Within DFT-r2SCAN, the Al_{Hf}–Si_{Hf} center in ferroelectric orthorhombic hafnium(IV) oxide is found to have a metastable ε(2−/1−) − E_v of 4.52 eV and a metastable ε(3−/2−) − E_v of 4.26 eV.
Within DFT-r2SCAN, a Vac_{N} center in β-trisilicon tetranitride is found to have a metastable ε(2+/3+) − E_v of 0.28 eV and a metastable ε(1+/2+) − E_v of -0.51 eV.
The Vac_{O}–H_{i} center in Si2N2O (disilicon dinitride oxide) (Cmc21, orthorhombic) was studied in DFT-HSE06 (remark: v_O–H_i(+3) is lower with its parts further apart), where its metastable ε(2+/3+) − E_v equals 0.65 eV and its metastable E_c − ε(2+/3+) equals 5.96 eV.
N on O's site next to Zr on La's site in hexagonal La2O3 (P-3m1) was studied in PBE0 (remark: the host may rearrange around N_O–Zr_La(+5); N_O–Zr_La(+5) may not be converged), where its metastable ε(4+/5+) − E_v equals 2.02 eV.
Within DFT-HSE06, Al on Si's site next to interstitial H in ZrSiO4 (I41/amd) is found to have a metastable ε(1−/0) − E_v of 6.12 eV, a metastable E_c − ε(1−/0) of 0.33 eV, a metastable ε(2−/1−) − E_v of 4.26 eV and a metastable E_c − ε(2−/1−) of 2.19 eV.
Na on Cd's site next to Na on Cd's site in zinc-blende CdTe (F-43m) was studied in DFT-r2SCAN, where its metastable ε(2−/1−) − E_v equals 0.30 eV.
Within DFT-r2SCAN, the C_{O}–Hf_{Zr} center in baddeleyite (zirconium(IV) oxide) (remark: C_O–Hf_Zr(+6) may not be converged) is found to have a metastable ε(5+/6+) − E_v of 2.25 eV.
Within DFT-r2SCAN, the As_{N}–Mg_{Ga} center in GaN (gallium mononitride) (remark: As_N–Mg_Ga can rearrange into a lower defect) is found to have a metastable ε(1+/2+) − E_v of -0.29 eV and a metastable ε(0/1+) − E_v of 0.10 eV.